DFT results

[rev-vdW-DF2] MoO2Br2(ads) → MoOBr2(ads) + O(ads) on Mo(321) at an O precoverage of 10.8 nm⁻², lateral cell area: 1.11 nm² (remark: this method missed its lab check on clean surfaces' barriers; the barrier may be too high, as the path starts above the reactants' lowest state; the saddle has no imaginary mode on a rigid slab; the surface itself rearranges; the layer rearranges into a higher form than its reference, and a lower one may exist): E_a,app (from the gas-phase reactant) = -2.27 eV, TS energy shift, covered minus clean surface, gas-referenced = 3.98 eV